First-principles data

crystal  case  method  remark  result
bare a-Al₂O₃  reaction Al* + 3 HCl(g) + TMEDA(g) → Al vacancy holding 3 H + AlCl3(TMEDA)(g) (TMEDA = tetramethylethylenediamine) at a top Al atom (originally bonded to 3 O), 1.11 nm² supercell  rev-vdW-DF2//r2SCAN+rVV10  not checked against measurements; one patch of a glass that a learned potential made  overall energy of reaction per atom etched -3.60 eV
adsorbate-free Rh (111) facet  C atom (bonded to 3 C and Ru; C-C 1.43 to 1.49 Å, C-Ru 2.21 Å) of intact adsorbed Ru(EtCp)2, surface concentration Γ = 1.01 nm⁻²  r2SCAN+rVV10  partly dissociated, with a bond stretched by over 18%  vertical position with respect to the top non-H surface atom prior to adsorption 3.3 Å
O-vacancy defect near the interface of an amorphous HfO₂ film on amorphous InGa₃Zn₂O₈  a-HfO₂ side, 1.0 Å from interface 1, site with 3 Hf nearest neighbors  HSE06  one site in one model  net spin moment, q = +1 1 μB; closest Hf–Hf distance across the vacancy at charge +1 3.40 Å; peak single-atom spin from Hirshfeld population analysis, on Hf, in the +1 charge state 0.35 μB
amorphous In-Ga-Zn oxide (In:Ga:Zn = 1:1:2)  In atom (bonded to 4 O and 1 H; to 4 O without the defect; 2.15 Å from the defect) at interstitial H (charge -1; as H on metal; nearest metals Zn at 1.7 Å, Zn at 1.9 Å, In at 2.2 Å, Zn at 2.7 Å and Ga at 3.5 Å)  HSE06 on r2SCAN geometries  such values missed their lab check, which had only other elements; a learned potential made the glass; usually not the lowest form at this charge  nuclear quadrupole interaction constant C_Q(¹¹⁵In) -184 MHz